Simulation summary

PBEsol run on NbHfS4, sheet, +2% biaxial strain in its plane finished: work function = 5.39 eV
r2SCAN run on ZrTe2, sheet finished: work function = 4.92 eV
PBE+U run on ReWO6, sheet (remark: doubtful) finished: work function = 6.73 eV
PBE run on tin ditelluride, sheet finished: work function = 5.13 eV